compound	system	method	remark	greatest force pulling the departing fragment back [eV/Å]	rise of the departing fragment at the greatest force [Å]
reconstructed F-terminated amorphous HfO2	recoil ejection of HfF from the surface, kick along the outward normal to the group HfF as a whole, which has 2 Hf-O and 3 Hf-F bonds to the surface and whose Hf lies 1.90 Å below the highest atom, 1.19 nm² cell at 0 K, one trajectory after a recoil of 17.19 eV, the departing fragment being the kicked atoms with any ligands that hung on them, less any that have broken away	r2SCAN molecular dynamics	a learned potential made the glass	8.98	1.44